DFT results

NiPt3Si8Ti4 (Pm, #6), uniaxially strained by -1% along [001] by r²SCAN => calculated band gap 0.00 eV
In4SSb2Te8 (C2/m, #12), in the Bi4Sb2STe8 lattice by r²SCAN+rVV10 (remark: doubtful) => density of states within about 0.4 eV of the Fermi level 0.107 states/eV per atom